Computed values

We ran DFT (r2SCAN) on Ga_As⁰ in ordered In0.75Ga0.25P0.75As0.25 in Amm2, #38 (32-atom simulation cell, with respect to the elemental phases) and found that its formation energy is 2.22 eV.

We ran hybrid DFT (HSE06) on ordered Zn0.5Hg0.5Se0.125S0.125Te0.75 in Cm, #8 and found that its calculated band gap is 0.27 eV.